Computed values

compound; method; ΔS of reaction at 1 bar and 298 K [J/(mol K)]; ZPE contribution to the enthalpy of reaction [kJ mol⁻¹]
the gas-phase ligand exchange TaH(CH3)3Cl + BH3 → TaH2(CH3)3 + BH2Cl; ωB97X-D3(BJ); 30.8; -5.3